formula; symmetry; system; method; remark; result
Tl at the Σ7 (321)[-111] symmetric tilt grain boundary in fcc Au; -; substituting for Au 0.6 Å from the boundary plane, one solute atom per 0.95 nm²; r²SCAN; this method missed its lab check; segregation energy ΔE_seg from a bulk Au substitutional site (negative if bound) -0.35 eV
wurtzite aluminum nitride; -; interstitial C atom (C(i)), charge +3, spin 1/2, about C3v symmetry, nucleus: Al with 4 N at 1.81 to 1.94 Å and 1 C at 2.24 Å, 2.24 Å from the atom with the most spin, mean of 3 alike; HSE06; "this charge is never the stable one; a lower, rearranged state exists; the isotropic part lacks core polarization"; "isotropic component of the aluminum-27 hyperfine interaction 1.35 MHz; axial part b of the aluminum-27 hyperfine interaction (A∥ = A_iso + 2b) 0.42 MHz"
InGaZnO4; P2/m; Rh on Ga's site, Ga and Zn ordered in rows, charge +1, spin 1/2, about Cs symmetry, nucleus: O with 1 Rh at 1.86 Å and 2 Zn at 2.06 Å, 1.86 Å from the atom with the most spin; HSE06; -; "¹⁷O HFC principal value Aii (lowest in magnitude) 6.05 MHz; ¹⁷O HFC principal value Aii (second largest in magnitude) 14.9 MHz; ¹⁷O A-tensor eigenvalue of largest magnitude -53.8 MHz; core spin-polarisation contribution to A_iso(¹⁷O) 15.3 MHz"
m-hafnium oxide; -; Sn–H complex (Sn(Hf)–H(i)), charge -1, C1 symmetry, local vibrational mode: the highest of 3; HSE06 at r2SCAN's lattice; -; vibrational frequency in the harmonic approximation 1420 cm^-1
RuScP; P-62m; geometry optimized at the r²SCAN level; LAK; -; Fermi velocity averaged over the Fermi surface 5.93 ×10⁵ m/s
sinoite (disilicon dinitride oxide); -; O vacancy (V(O)), overall spin moment 1 μB when the defect charge is +1, 0 μB when it is 0; DD-r2SCAN; "one charge is never the lowest (negative U); such barriers missed their lab check, and real ones can be far lower"; Marcus barrier height for hole trapping at the defect with charge 0 0.01 eV
adsorbate-free Ru(0001); -; "surface Ru atom (bonded to H and 9 Ru, and to N of the adsorbate; 0.1 Å above the adsorbate-free surface's top heavy atom) beside the adsorbed product of the step NH3 → NH2* + H* (NH3 dissociates at a bond to H), at a coverage of 0.99/nm²"; RPBE ΔSCF on r2SCAN+rVV10 geometries; the product may have lower forms; "Ru 3d5/2 BE (vs. EF, one-point calibration to experiment) 279.88 eV; binding energy offset of the ruthenium 3d5/2 photoemission peak from the substrate's own peak -0.11 eV"
bare Co(0001) substrate; -; ordered monolayer of the sulfonic acid C8H18O3S (R-SO3H → RSO3* + ½ H2, R = octyl), coverage 3.81 molecules nm⁻², 1 per surface cell; r2SCAN+rVV10 on rev-vdW-DF2 geometries; "not checked against measurements; uncertain by about 0.2 μB"; FM slab spin moment difference, coated minus uncoated 0.4 μB per molecule
reaction Mn(CO)3(g) + e⁻ → Mn(CO)2(g) + CO⁺(g) + 2e⁻; -; -; B2GP-PLYP-D3(BJ)//ωB97X-D3(BJ); "not checked against measurements; spin-contaminated"; reaction threshold energy from thermochemistry at 0 K 14.73 eV
the aqueous conversion of [Mn(HO2)(OH)(H2O)4] (octahedral, sextet, ligand bound by 1 O, protonated at O) to [Mn(HO2)(OH)(H2O)3] (trigonal bipyramidal, sextet, ligand bound by 1 O, protonated at O); -; "balanced by liquid water; ligand, in any protonation state: peroxide"; r2SCAN-D4/SMD//B3LYP-D4 with no outer waters; not checked against measurements; standard ΔG at 25 °C -7.7 kJ mol⁻¹
bare, unpassivated (0001) surface of the α polymorph of Al2O3; -; "surface O atom (bonded to 5 Al; 2.1 Å below the adsorbate-free surface's top heavy atom; one of 3 alike) beside reacted SiCl4 (split into Cl3Si (on Al and O) and Cl (on Al)), at a coverage of 0.73/nm²"; r2SCAN+rVV10; other products may be lower; "shortest O-Al bond distance 1.87 angstrom; O-Al bond length (max) 2.26 angstrom"
C2H4* on Ir(111); -; simulation cell of 1.03 nm² in the surface plane; rev-vdW-DF2; a forced packing, past saturation; ΔE_ads per adsorbate (mean, 7.8 nm^-2, negative = exothermic) -0.64 eV
H-passivated Si0.75Ge0.25(001)-2×1, except at the reaction site, pseudomorphic to Si with −1.0% in-plane strain; -; reaction SiH2Cl2(g) → SiH2Cl* + Cl* (dissociative adsorption) at the two atoms of one dimer (bare Si and bare Si), 2.36 nm² slab cell; r2SCAN+rVV10; one random arrangement of the alloy; "d(Si–Si) at the TS (bond formed) 2.99 angstrom; transition-state interatomic distance of the Cl–Si bond made in the reaction 2.38 angstrom; TS bond length of the Si–Cl bond that is cleaved 2.18 angstrom; νi(TS), lower bound 63 cm^-1"
amorphous SiO2 with 4.1 OH per nm²; -; "tricarbonyl(1,3-cyclohexadiene)ruthenium adsorbed on a full inhibitor layer of acetic acid (bound by AcOH + OH* → C2H3O2* + H2O; 3.4 per nm²), less one molecule per cell,, 1.45 nm² cell, gas at 10 Pa"; transition-state theory on ωB97M-V//r2SCAN+rVV10; "not checked against measurements; one patch of a glass that a learned potential made; the slab has a lower form; with estimated vibrations"; base-10 logarithm of the equilibrium fractional coverage of the intact adsorbate at 250 °C, without reactions -7.7
non-crystalline In–Ga–Zn oxide with [In]:[Ga]:[Zn] = 5:1:6; -; "O atom (of those within 4 Å) whose 1s level changes most at an O vacancy holding one H (charge -1; with two electrons trapped on metals)"; LAK ΔSCF on r2SCAN geometries; "not checked against measurements; a learned potential made the glass; most sites may ionize in a larger cell; some sites aren't minima in HSE06; some sites include a lasting rearrangement of the glass; most sites are probably less stable than at charge +1"; O 1s XPS BE shift variability between sites (1 SD, n = 12) 0.48 eV
alpha-silicon nitride; -; interstitial As atom (As(i)); r²SCAN; -; nearest-neighbour As–Si distance, charge state -3 2.30 angstrom